Computed values

F6FeFr [R-3m, no. 166], lattice parameters set to FrRuF6 values / DFT-PBEsol (remark: doubtful: two programs disagree under PBEsol) / theoretical energy band gap: 1.82 eV